Relaxed structures from a DFT study of interstitial Si at the perfect screw dislocation in Si (Fd-3m)

They can include metastable forms and reference structures, such as a clean host or a free molecule. Learned potentials proposed many of the starting structures, and made any amorphous part.

The defect in the dipole's cell (Si577, charge -1, net moment 1 μB), relaxed in r2SCAN:
577
Lattice="20.3435 -18.8596 1.9249 19.8426 18.8596 -1.9245 0 0 15.3992" pbc="T T T"
Si 28.888 9.818 -0.953
Si 13.285 8.964 -0.702
Si 26.649 9.091 -0.726
Si 13.28 6.609 -0.632
Si 15.504 9.772 -0.556
Si 24.41 13.014 -0.577
Si 17.761 5.876 -0.464
Si 24.43 5.934 -0.525
Si 19.978 6.684 -0.452
Si 19.971 9.041 -0.494
Si 22.192 9.848 -0.535
Si 15.503 12.129 -0.524
Si 22.187 12.206 -0.483
Si 17.722 12.933 -0.443
Si 17.787 3.522 -0.323
Si 17.701 15.288 -0.308
Si 19.912 16.105 -0.286
Si 15.731 0.361 -0.034
Si 39.082 0.387 0.011
Si 19.851 18.456 -0.032
Si 5.596 0.442 0.083
Si 28.757 0.551 0.323
Si 24.64 -3.507 0.391
Si 13.503 -2.813 0.358
Si 5.484 2.786 0.359
Si 34.53 3.472 0.398
Si 26.862 -2.705 0.531
Si 32.311 2.653 0.529
Si 11.318 -3.702 0.643
Si 7.716 3.508 0.607
Si 11.307 -6.021 0.718
Si 7.71 5.882 0.702
Si 29.152 -6.68 0.833
Si 30.012 6.67 0.848
Si 30.02 9.029 0.922
Si 9.054 -6.684 1.045
Si 9.925 6.649 1.047
Si 9.928 9.011 0.967
Si 31.389 -5.966 1.167
Si 31.394 -3.62 1.233
Si 27.753 3.686 1.231
Si 27.758 6.008 1.168
Si 12.169 9.74 1.19
Si 25.536 9.871 1.239
Si 12.203 2.678 1.348
Si 14.41 5.841 1.34
Si 25.54 12.229 1.302
Si 6.762 -2.664 1.38
Si 16.631 6.645 1.437
Si 23.314 6.716 1.407
Si 16.625 9.001 1.387
Si 23.313 9.072 1.375
Si 18.846 9.806 1.432
Si 14.386 12.903 1.395
Si 4.542 -3.483 1.501
Si 33.602 -2.816 1.529
Si 25.566 2.794 1.53
Si 14.425 3.484 1.489
Si 21.096 5.908 1.482
Si 18.838 12.162 1.476
Si 21.055 12.969 1.467
Si 10.285 -0.549 1.602
Si 18.907 2.736 1.637
Si 21.117 3.553 1.615
Si 21.027 15.323 1.61
Si 33.579 -0.466 1.854
Si 23.331 -0.38 1.922
Si 2.197 0.416 1.914
Si 12.404 0.353 1.881
Si 18.965 0.385 1.907
Si 25.5 0.433 1.858
Si 35.771 0.355 1.927
Si 16.766 -0.434 1.954
Si 6.675 -0.339 2.03
Si 19.163 -16.122 2.183
Si 21.371 -15.305 2.203
Si 21.279 -3.54 2.207
Si 16.829 -2.787 2.184
Si 21.349 -12.95 2.333
Si 19.09 -6.701 2.337
Si 21.308 -5.894 2.346
Si 14.618 -3.591 2.289
Si 23.489 -2.723 2.252
Si 35.668 2.7 2.268
Si 4.359 3.575 2.286
Si 16.883 -12.22 2.376
Si 23.567 -12.147 2.407
Si 16.877 -9.862 2.424
Si 23.567 -9.79 2.438
Si 19.098 -9.057 2.38
Si 14.631 -5.946 2.42
Si 14.661 -13.025 2.468
Si 25.792 -6.63 2.508
Si 10.154 -2.773 2.511
Si 12.413 -9.092 2.624
Si 25.786 -8.985 2.574
Si 12.416 -6.744 2.63
Si 28.039 -3.502 2.565
Si 31.159 3.49 2.563
Si 28.029 -5.868 2.693
Si 8.811 2.867 2.655
Si 31.151 5.853 2.7
Si 28.778 0.58 2.785
Si 8.71 0.561 2.932
Si 28.891 9.831 2.901
Si 7.934 -5.863 3.037
Si 11.058 5.848 3.042
Si 32.522 -6.776 3.105
Si 30.28 -2.844 3.128
Si 28.909 2.884 3.075
Si 26.647 6.744 3.139
Si 26.654 9.093 3.136
Si 7.946 -3.495 3.156
Si 11.06 3.482 3.182
Si 13.287 6.623 3.228
Si 13.284 8.98 3.162
Si 24.432 5.937 3.325
Si 15.506 9.776 3.299
Si 22.189 9.841 3.316
Si 15.501 12.133 3.333
Si 24.407 13.003 3.27
Si 24.447 3.582 3.449
Si 17.754 5.869 3.387
Si 19.973 6.678 3.399
Si 19.968 9.035 3.357
Si 22.185 12.198 3.366
Si 17.718 12.939 3.411
Si 34.712 -3.602 3.455
Si 3.393 -2.718 3.486
Si 15.562 2.697 3.474
Si 17.777 3.512 3.526
Si 17.69 15.295 3.549
Si 36.923 -2.79 3.56
Si 22.236 2.771 3.557
Si 19.902 16.107 3.57
Si 26.767 -0.331 3.737
Si 3.241 -0.377 3.828
Si 36.884 -0.438 3.823
Si 32.551 0.348 3.846
Si 15.601 0.355 3.832
Si 22.268 0.42 3.822
Si 19.835 18.457 3.848
Si 30.439 -0.613 3.881
Si 13.377 -0.46 3.932
Si 20.085 -0.404 3.852
Si 5.406 0.437 3.902
Si 39.086 0.381 3.857
Si 22.493 -16.093 4.105
Si 18.038 -15.344 4.143
Si 17.95 -3.572 4.124
Si 20.159 -2.755 4.101
Si 24.646 -3.481 4.234
Si 13.49 -2.805 4.208
Si 5.471 2.796 4.212
Si 18.011 -12.988 4.279
Si 24.687 -12.931 4.335
Si 20.23 -12.178 4.268
Si 20.224 -9.821 4.308
Si 22.446 -9.015 4.349
Si 15.756 -6.728 4.332
Si 22.443 -6.656 4.296
Si 17.974 -5.926 4.256
Si 34.526 3.48 4.254
Si 13.54 -12.242 4.439
Si 15.758 -9.085 4.365
Si 24.666 -5.846 4.39
Si 26.869 -2.662 4.352
Si 32.308 2.671 4.385
Si 26.91 -12.15 4.505
Si 13.54 -9.889 4.503
Si 26.911 -9.795 4.516
Si 11.259 -3.526 4.458
Si 7.656 3.686 4.494
Si 11.266 -5.901 4.555
Si 7.67 6.005 4.568
Si 29.148 -6.687 4.686
Si 30.017 6.659 4.69
Si 29.141 -9.045 4.76
Si 9.93 9.028 4.819
Si 30.019 9.02 4.766
Si 9.05 -6.666 4.903
Si 9.922 6.67 4.893
Si 31.403 -6.03 5.001
Si 27.784 5.933 5.012
Si 31.405 -3.712 5.061
Si 27.784 3.58 5.075
Si 12.164 9.768 5.056
Si 25.531 9.871 5.092
Si 6.772 -2.695 5.202
Si 12.212 2.647 5.227
Si 14.409 5.828 5.194
Si 16.627 8.998 5.238
Si 23.311 9.067 5.226
Si 25.531 12.226 5.157
Si 14.38 12.915 5.25
Si 4.55 -3.5 5.343
Si 14.432 3.466 5.346
Si 21.096 5.906 5.332
Si 16.631 6.639 5.29
Si 23.314 6.71 5.258
Si 18.848 9.806 5.282
Si 18.843 12.163 5.325
Si 21.062 12.973 5.316
Si 33.586 -2.814 5.377
Si 25.573 2.795 5.371
Si 8.69 0.532 5.454
Si 18.907 2.736 5.484
Si 21.118 3.551 5.463
Si 21.038 15.329 5.455
Si 6.571 -0.371 5.735
Si 23.428 -0.367 5.747
Si 18.971 0.384 5.734
Si 25.639 0.447 5.655
Si 33.602 -0.463 5.757
Si 16.78 -0.436 5.759
Si 35.787 0.343 5.794
Si 2.197 0.415 5.815
Si 12.298 0.322 5.877
Si 19.162 -16.128 6.034
Si 16.826 -2.786 6.026
Si 21.374 -15.315 6.052
Si 14.616 -3.595 6.135
Si 21.291 -3.529 6.058
Si 23.505 -2.71 6.103
Si 35.662 2.687 6.119
Si 4.356 3.576 6.142
Si 21.353 -12.959 6.183
Si 16.884 -12.215 6.228
Si 19.1 -9.051 6.233
Si 19.096 -6.695 6.191
Si 21.315 -5.885 6.199
Si 14.663 -13.02 6.326
Si 23.572 -12.154 6.258
Si 16.879 -9.857 6.277
Si 23.567 -9.797 6.288
Si 14.633 -5.949 6.261
Si 30.335 -0.602 6.262
Si 12.408 -9.088 6.446
Si 25.793 -9.013 6.418
Si 12.409 -6.732 6.432
Si 25.79 -6.65 6.353
Si 28.009 -3.499 6.388
Si 8.821 2.756 6.361
Si 31.142 3.485 6.423
Si 28.014 -5.864 6.539
Si 10.163 -2.884 6.505
Si 31.14 5.852 6.552
Si 28.89 9.814 6.747
Si 10.265 -0.578 6.782
Si 7.917 -5.863 6.896
Si 30.245 -2.852 6.882
Si 11.042 5.847 6.883
Si 32.508 -6.741 6.985
Si 7.916 -3.497 7.035
Si 28.907 2.828 6.971
Si 11.029 3.479 7.003
Si 26.654 6.721 6.968
Si 13.283 8.968 7.005
Si 26.656 9.072 6.973
Si 13.279 6.612 7.072
Si 15.503 9.774 7.146
Si 24.412 13.012 7.127
Si 17.763 5.875 7.239
Si 24.437 5.927 7.172
Si 19.973 9.039 7.207
Si 22.195 9.845 7.167
Si 15.502 12.132 7.178
Si 22.189 12.203 7.218
Si 34.694 -3.59 7.308
Si 3.412 -2.717 7.328
Si 15.581 2.701 7.331
Si 24.454 3.571 7.299
Si 19.981 6.683 7.25
Si 17.72 12.934 7.257
Si 36.908 -2.786 7.419
Si 28.768 0.547 7.45
Si 22.241 2.767 7.403
Si 17.791 3.52 7.379
Si 17.697 15.29 7.39
Si 19.908 16.105 7.412
Si 32.217 0.27 7.638
Si 22.295 0.414 7.647
Si 13.569 -0.455 7.747
Si 3.373 -0.374 7.686
Si 20.087 -0.402 7.692
Si 26.66 -0.366 7.668
Si 36.851 -0.436 7.703
Si 15.733 0.36 7.67
Si 39.046 0.383 7.719
Si 19.846 18.458 7.661
Si 5.597 0.443 7.783
Si 20.16 -2.753 7.949
Si 22.488 -16.09 7.966
Si 18.03 -15.348 7.991
Si 17.947 -3.565 7.972
Si 18.009 -12.992 8.128
Si 20.227 -12.182 8.115
Si 22.444 -6.66 8.146
Si 17.968 -5.922 8.105
Si 24.65 -3.494 8.084
Si 13.504 -2.814 8.059
Si 5.486 2.788 8.059
Si 34.487 3.44 8.094
Si 24.69 -12.927 8.195
Si 20.224 -9.825 8.156
Si 15.753 -9.083 8.216
Si 22.445 -9.017 8.197
Si 15.748 -6.726 8.183
Si 24.667 -5.854 8.236
Si 26.871 -2.682 8.219
Si 32.256 2.612 8.228
Si 13.527 -12.231 8.289
Si 13.525 -9.867 8.35
Si 11.319 -3.703 8.344
Si 7.717 3.512 8.307
Si 26.905 -12.125 8.403
Si 26.911 -9.773 8.393
Si 11.306 -6.022 8.419
Si 7.711 5.887 8.401
Si 29.15 -6.659 8.535
Si 30.014 6.658 8.548
Si 29.145 -9.024 8.613
Si 30.019 9.02 8.621
Si 9.054 -6.687 8.745
Si 9.926 6.658 8.746
Si 9.927 9.022 8.664
Si 31.373 -5.899 8.851
Si 31.33 -3.529 8.948
Si 27.769 3.625 8.928
Si 27.771 5.961 8.869
Si 12.161 9.772 8.883
Si 25.544 9.855 8.94
Si 12.204 2.677 9.048
Si 14.41 5.841 9.04
Si 25.544 12.218 9.002
Si 6.763 -2.664 9.079
Si 16.632 6.645 9.137
Si 23.323 6.707 9.107
Si 16.626 9.002 9.086
Si 23.317 9.065 9.074
Si 18.847 9.806 9.131
Si 14.378 12.921 9.088
Si 4.544 -3.485 9.201
Si 33.559 -2.796 9.23
Si 25.572 2.789 9.23
Si 14.425 3.484 9.189
Si 21.103 5.904 9.182
Si 18.839 12.161 9.174
Si 21.056 12.969 9.165
Si 10.285 -0.55 9.303
Si 29.918 -0.346 9.28
Si 18.915 2.734 9.337
Si 21.127 3.547 9.314
Si 21.029 15.323 9.306
Si 33.434 -0.452 9.542
Si 23.383 -0.375 9.619
Si 35.676 0.342 9.642
Si 2.193 0.418 9.609
Si 12.404 0.353 9.581
Si 18.984 0.383 9.604
Si 25.567 0.439 9.559
Si 16.779 -0.435 9.654
Si 6.678 -0.339 9.728
Si 19.152 -16.124 9.886
Si 21.364 -15.305 9.904
Si 21.288 -3.537 9.907
Si 16.832 -2.787 9.884
Si 21.348 -12.949 10.033
Si 19.091 -6.703 10.037
Si 21.31 -5.893 10.046
Si 14.62 -3.592 9.989
Si 23.502 -2.721 9.952
Si 35.641 2.691 9.967
Si 4.36 3.578 9.985
Si 16.869 -12.233 10.076
Si 23.568 -12.142 10.107
Si 16.871 -9.871 10.124
Si 23.573 -9.782 10.138
Si 19.094 -9.062 10.08
Si 14.631 -5.948 10.119
Si 14.643 -13.048 10.167
Si 25.809 -6.606 10.208
Si 10.154 -2.774 10.211
Si 12.412 -9.097 10.323
Si 25.794 -8.966 10.273
Si 12.416 -6.747 10.33
Si 28.058 -3.434 10.254
Si 31.143 3.47 10.272
Si 28.046 -5.817 10.396
Si 8.813 2.868 10.353
Si 31.143 5.837 10.405
Si 8.711 0.562 10.631
Si 28.892 9.824 10.601
Si 7.934 -5.867 10.737
Si 11.059 5.851 10.738
Si 32.505 -6.734 10.791
Si 30.232 -2.558 10.811
Si 28.898 2.877 10.824
Si 26.662 6.71 10.846
Si 26.661 9.069 10.837
Si 7.946 -3.498 10.856
Si 11.06 3.484 10.879
Si 13.285 6.632 10.922
Si 13.28 8.992 10.851
Si 24.439 5.929 11.028
Si 15.504 9.782 10.993
Si 22.191 9.839 11.013
Si 15.498 12.14 11.023
Si 24.407 13.002 10.965
Si 34.703 -3.582 11.144
Si 28.768 0.588 11.073
Si 17.756 5.868 11.085
Si 19.976 6.677 11.096
Si 19.97 9.034 11.055
Si 22.186 12.197 11.064
Si 17.718 12.94 11.105
Si 3.395 -2.717 11.183
Si 15.564 2.696 11.171
Si 17.78 3.511 11.223
Si 24.457 3.574 11.155
Si 17.697 15.295 11.238
Si 36.919 -2.785 11.255
Si 22.246 2.767 11.26
Si 19.907 16.108 11.264
Si 3.244 -0.376 11.521
Si 26.69 -0.357 11.528
Si 36.877 -0.433 11.501
Si 15.604 0.353 11.528
Si 22.298 0.415 11.522
Si 39.082 0.383 11.545
Si 19.844 18.458 11.532
Si 13.379 -0.461 11.629
Si 20.106 -0.403 11.552
Si 5.408 0.438 11.598
Si 32.449 0.355 11.616
Si 22.493 -16.091 11.802
Si 18.017 -15.352 11.842
Si 17.953 -3.572 11.823
Si 20.164 -2.756 11.8
Si 24.643 -3.493 11.942
Si 13.49 -2.806 11.907
Si 5.473 2.797 11.909
Si 18.002 -12.994 11.978
Si 24.69 -12.927 12.034
Si 20.223 -12.183 11.967
Si 20.22 -9.825 12.007
Si 22.443 -9.018 12.048
Si 15.755 -6.731 12.031
Si 22.441 -6.66 11.996
Si 17.973 -5.927 11.955
Si 34.515 3.483 11.957
Si 13.531 -12.252 12.139
Si 15.754 -9.089 12.064
Si 24.664 -5.852 12.091
Si 26.867 -2.684 12.068
Si 32.294 2.679 12.107
Si 26.912 -12.142 12.203
Si 13.536 -9.897 12.202
Si 26.917 -9.785 12.213
Si 11.258 -3.529 12.158
Si 7.658 3.687 12.192
Si 11.265 -5.904 12.255
Si 30.376 -0.505 12.259
Si 7.671 6.007 12.265
Si 29.16 -6.667 12.378
Si 30.012 6.65 12.397
Si 29.146 -9.028 12.457
Si 9.932 9.029 12.512
Si 30.018 9.013 12.468
Si 9.05 -6.672 12.602
Si 9.924 6.671 12.589
Si 31.403 -5.971 12.691
Si 31.39 -3.634 12.707
Si 27.783 5.919 12.749
Si 12.165 9.774 12.747
Si 27.79 3.559 12.837
Si 25.531 9.871 12.784
Si 6.771 -2.695 12.9
Si 12.212 2.648 12.924
Si 14.408 5.83 12.887
Si 16.625 9 12.933
Si 23.311 9.067 12.924
Si 25.53 12.226 12.852
Si 14.385 12.916 12.945
Si 4.55 -3.501 13.039
Si 14.432 3.468 13.041
Si 21.096 5.906 13.03
Si 16.63 6.641 12.986
Si 23.314 6.71 12.956
Si 18.848 9.806 12.979
Si 18.842 12.164 13.021
Si 21.062 12.973 13.013
Si 33.588 -2.803 13.078
Si 25.57 2.79 13.091
Si 8.689 0.533 13.152
Si 18.906 2.736 13.182
Si 21.117 3.551 13.161
Si 21.038 15.33 13.153
Si 6.57 -0.371 13.433
Si 33.666 -0.447 13.423
Si 18.97 0.383 13.425
Si 25.608 0.444 13.422
Si 16.78 -0.437 13.453
Si 23.409 -0.372 13.485
Si 2.203 0.417 13.506
Si 35.833 0.36 13.486
Si 12.297 0.322 13.574
Si 19.16 -16.126 13.727
Si 21.372 -15.314 13.748
Si 16.825 -2.788 13.723
Si 14.615 -3.597 13.833
Si 21.287 -3.533 13.76
Si 23.501 -2.718 13.81
Si 35.675 2.701 13.813
Si 4.357 3.574 13.839
Si 21.353 -12.958 13.88
Si 16.88 -12.215 13.928
Si 19.098 -9.053 13.932
Si 19.093 -6.697 13.89
Si 21.312 -5.889 13.898
Si 14.659 -13.02 14.028
Si 23.572 -12.154 13.956
Si 16.877 -9.858 13.976
Si 23.568 -9.797 13.987
Si 14.631 -5.952 13.96
Si 12.406 -9.093 14.146
Si 25.795 -9.015 14.117
Si 12.408 -6.735 14.132
Si 25.793 -6.652 14.054
Si 28.023 -3.507 14.108
Si 8.821 2.756 14.06
Si 31.122 3.468 14.142
Si 28.022 -5.872 14.24
Si 10.163 -2.884 14.204
Si 31.132 5.841 14.261
Si 10.264 -0.578 14.48
Si 7.917 -5.863 14.594
Si 30.284 -2.931 14.637
Si 30.441 -0.611 14.632
Si 11.042 5.846 14.581
Si 32.51 -6.733 14.665
Si 7.915 -3.498 14.733
Si 11.029 3.478 14.702
Si 26.64 6.748 14.669
Si 28.906 2.753 14.755
Si 34.717 -3.589 14.994
Si 3.412 -2.716 15.025
Si 15.578 2.703 15.028
Si 24.443 3.579 15.005
Si 36.928 -2.787 15.111
Si 22.231 2.77 15.106
Si 13.567 -0.454 15.444
Si 3.371 -0.374 15.383
Si 20.059 -0.404 15.394
Si 26.652 -0.381 15.419
Si 36.902 -0.437 15.384
Si 32.476 0.32 15.362
Si 22.255 0.417 15.355
Si 20.152 -2.755 15.648
Si 22.489 -16.09 15.661
Si 18.041 -15.34 15.688
Si 17.941 -3.567 15.671
Si 18.014 -12.986 15.825
Si 20.231 -12.18 15.813
Si 22.439 -6.664 15.845
Si 17.965 -5.924 15.805
Si 24.69 -12.93 15.893
Si 20.224 -9.825 15.855
Si 15.75 -9.085 15.916
Si 22.445 -9.02 15.896
Si 15.746 -6.728 15.883
Si 24.661 -5.865 15.936
Si 13.522 -12.236 15.991
Si 13.522 -9.871 16.05
Si 26.905 -12.131 16.102
Si 26.91 -9.781 16.092
Si 29.147 -9.041 16.312
